Task: estimate the PET-MAD-S 1.6 (machine-learned potential) result for CaZrRh2In10 (Pmmm).
Answer: lowest optical phonon frequency at Γ (imaginary shown as negative) 56.69 cm-1

Task: estimate the non-SCC DFTB (tight binding) result for SiC (P63/mmc) (+2% uniaxial strain along [11-20]).
Answer: lowest optical phonon frequency at Γ (imaginary shown as negative) 441.1 cm-1

Q: What does GGA-PBE give for Pb2SSe (R-3m) (+1.5% biaxial strain in (0001), no Poisson relaxation)?
A: The lowest optical phonon frequency at Γ (imaginary shown as negative) is -29.97 cm-1.

Q: What does PET-OMat-S (machine-learned potential) give for MoW3O12 (Cmmm)?
A: The lowest optical phonon frequency at Γ (imaginary shown as negative) is -308.1 cm-1.